Computed values

## spinel Y2CdSe4, V_Se^{0}, Se-rich
r²SCAN+rVV10 results
energy of formation: 3.66 eV